Computed values

## vacancy on the Ge site near the interface of SiO$_2$ and relaxed Si$_{0.25}$Ge$_{0.75}$ (001), depth in Si$_{0.25}$Ge$_{0.75}$ = 2.1 Å relative to interface 2, first-shell neighbours 2×Ge, 2×Si
r2SCAN meta-GGA results
remark: one site in one model; one charge is only metastable; the carrier is trapped on other atoms nearby; not converged with the cell's size; the same calculation in HSE06 missed its lab check
0/-1 trap level above the Si$_{0.25}$Ge$_{0.75}$ valence band edge: -0.01 eV